Simulation summary

Crystal	Space group	Method	Calculated minimum vertical band gap [eV]
NaLaTi2O6	Pmm2	HSEsol	3.680
Mg2Ti3O8	P63mc	PBE0	5.101